DFT results

Q: What does r²SCAN+rVV10 give for alpha-MnTe (P63/mmc)?
A: The Mn–Te nearest-neighbor distance is 2.89 angstrom.

Q: What does r²SCAN+U+rVV10 give for CdMn2I6 (C2/m)?
A: The Mn–I nearest-neighbor distance is 2.70 angstrom and the Cd–I nearest-neighbor distance is 2.89 angstrom.

Q: What does r2SCAN give for AlZn11Zr (C2/m, no. 12)?
A: The NN Zn–Zn separation is 2.52 angstrom, the Zn–Al nearest-neighbor distance is 2.55 angstrom and the Zr–Zn nearest-neighbor distance is 3.02 angstrom.

Task: estimate the r²SCAN+rVV10 result for CsScPo2 (P63/mmc).
Answer: Sc–Po nearest-neighbor distance 3.04 angstrom and Cs–Po nearest-neighbor distance 3.81 angstrom

Q: What does r2SCAN give for GaNTi2 (R3m, no. 160)?
A: The Ti–N nearest-neighbor distance is 2.07 angstrom and the Ti–Ga nearest-neighbor distance is 2.77 angstrom.

Task: estimate the r²SCAN+rVV10 result for Bi3Ca2La4N2 (I4/mmm, no. 139).
Answer: Ca–N nearest-neighbor distance 2.38 angstrom, La–N nearest-neighbor distance 2.51 angstrom, Ca–Bi nearest-neighbor distance 3.24 angstrom and La–Bi nearest-neighbor distance 3.39 angstrom

Task: estimate the r2SCAN result for CoNiSc3 (Pmmn, no. 59).
Answer: Co–Ni nearest-neighbor distance 2.31 angstrom and Sc–Ni nearest-neighbor distance 2.61 angstrom

Task: estimate the r2SCAN result for AsCoNb2 (P21/m, no. 11).
Answer: Co–As nearest-neighbor distance 2.36 angstrom and Nb–Co nearest-neighbor distance 2.53 angstrom

Q: What does r2SCAN give for AlCrFe2 (P4/mmm, no. 123)?
A: The Fe–Cr nearest-neighbor distance is 2.45 angstrom and the Fe–Al nearest-neighbor distance is 2.55 angstrom.

Task: estimate the r2SCAN result for CuP2O6 (C2/c).
Answer: P–O nearest-neighbor distance 1.48 angstrom and Cu–O nearest-neighbor distance 1.92 angstrom

Q: What does r2SCAN give for Rh7Sn6Y4 (Im-3m, no. 229)?
A: The Rh–Sn nearest-neighbor distance is 2.70 angstrom and the Y–Rh nearest-neighbor distance is 3.09 angstrom.

Task: estimate the r2SCAN result for FeZr3 (C2/m, no. 12).
Answer: Zr–Fe nearest-neighbor distance 2.61 angstrom

Task: estimate the r2SCAN result for Zr4CoAg (P4/mcc).
Answer: Zr–Co nearest-neighbor distance 2.69 angstrom and NN Ag–Ag separation 2.73 angstrom

Task: estimate the r2SCAN result for AlCr4S8 (F-43m, no. 216).
Answer: Al–S nearest-neighbor distance 2.27 angstrom and Cr–S nearest-neighbor distance 2.34 angstrom

Task: estimate the r²SCAN+rVV10 result for C16H20Cu2MgN2O22 (P-1, no. 2).
Answer: Mg–O nearest-neighbor distance 2.05 angstrom

Task: estimate the r²SCAN+rVV10 result for C26H34N4 (P-1, no. 2).
Answer: C–H nearest-neighbor distance 1.08 angstrom, NN C–C separation 1.37 angstrom and C–N nearest-neighbor distance 1.45 angstrom

Task: estimate the r2SCAN result for Ga5Ti6V (P2/m, no. 10).
Answer: Ti–Ga nearest-neighbor distance 2.73 angstrom and Ti–V nearest-neighbor distance 2.76 angstrom

Task: estimate the r2SCAN result for Cs3F6Sc (P4/mnc, no. 128).
Answer: Sc–F nearest-neighbor distance 2.02 angstrom and Cs–F nearest-neighbor distance 2.88 angstrom

Q: What does r²SCAN+U give for Fe13O30Ti7 (P1, no. 1)?
A: The Ti–O nearest-neighbor distance is 1.83 angstrom and the Fe–O nearest-neighbor distance is 1.89 angstrom.

Q: What does r²SCAN+rVV10 give for AgCl6SnY (P-31c, no. 163)?
A: The Y–Cl nearest-neighbor distance is 2.64 angstrom, the Ag–Cl nearest-neighbor distance is 2.73 angstrom and the Sn–Cl nearest-neighbor distance is 2.83 angstrom.

Q: What does r2SCAN give for Y3Sc4Rh4 (Immm)?
A: The Sc–Rh nearest-neighbor distance is 2.62 angstrom and the Y–Rh nearest-neighbor distance is 3.01 angstrom.

Q: What does r2SCAN give for W2Mn3Si (P63/mmc)?
A: The NN Mn–Mn separation is 2.32 angstrom, the Mn–Si nearest-neighbor distance is 2.40 angstrom and the W–Mn nearest-neighbor distance is 2.77 angstrom.

Q: What does r²SCAN+rVV10 give for Cs4Dy3HoSe8 (R-3m)?
A: The Ho–Se nearest-neighbor distance is 2.87 angstrom, the Dy–Se nearest-neighbor distance is 2.88 angstrom and the Cs–Se nearest-neighbor distance is 3.56 angstrom.

Task: estimate the r2SCAN result for Au4In4Mg3 (Immm, no. 71).
Answer: Au–In nearest-neighbor distance 2.78 angstrom and Mg–Au nearest-neighbor distance 2.85 angstrom